Calculated properties

r2SCAN run on MgTiRhTl (F-43m, No. 216) finished: Voigt-Reuss-Hill Poisson ratio ν_VRH = 0.423
PBEsol+DMFT run on Ir2PtNi (I-4m2, No. 119), +1.5% biaxial strain in the (001) plane finished: largest local d moment surviving at long times in the paramagnet = 0.230 μ_B, largest instantaneous d-electron local moment = 1.061 μ_B, ratio of the quasiparticle effective mass to the band mass = 1.310
PBEsol run on TiAg2 (Cmcm) (remark: not the ground state) finished: electronic DOS in a window of about ±0.2 eV centered on the Fermi energy = 0.495 states/eV per atom, spin polarisation near the Fermi level = 21.46 %, largest on-site spin moment = 0.502 μ_B, direction-averaged ρλ = 20.00 10⁻¹⁶ Ω m²
LDA run on AgInAt4 (I-4, No. 82) finished: computed band-gap energy = 1.11 eV
r2SCAN run on hafnium silicate (HfSiO4) (I4_1/amd, No. 141), +2% biaxial strain in the (110) plane, other dimensions held finished: strain energy per atom = 14.50 meV per atom, mean in-plane stress σ∥ (positive = tensile) = 10.34 GPa
MS-B86bl run on In4Se3S (Pm) (remark: doubtful: it includes the strain energy of another functional's geometry) finished: E_form = -0.47 eV per atom
PBEsol run on K3Cd2Cl7 (I4/mmm, No. 139) (remark: doubtful) finished: directional harmonic mean hole mass ⟨1/mh*⟩⁻¹ = 1.726 m_0
LDA run on MoPt2-type VPt2 (Immm), -1.5% biaxial strain in the (010) plane finished: electronic DOS in a window of about ±0.2 eV centered on the Fermi energy = 0.666 states/eV per atom, ⟨vF⟩ = 4.866 10⁵ m/s